First-principles data

compound & symmetry & system & functional & remark & result & expt. \\
\hline
Sn₃GeO₈ & Pmmm, No. 47 & neutral Sn monovacancy (site 1 of 3), 24-atom cell & LDA & - & net spin moment of the cell 3.999 μB; largest spin moment on one atom 0.331 μB & - \\
CdZn2S3 & I-4m2 & (100) surface, 7.9 Å film & PBE & - & electron affinity 4.01 eV & - \\
MgS2 & R-3m & (11-20) surface, 3.9 Å film & vdW-DF-cx & doubtful: it includes the strain energy of another functional's geometry & surface energy 0.70 J/m2 & - \\
chromium disilicide & P6₄22, No. 181 & (0001) facet, 10.5 Å film & HSE06 & - & calculated smallest direct gap 0.538 eV & bulk CrSi2 (P6222): smallest direct gap 0.67 eV (optical absorption) \\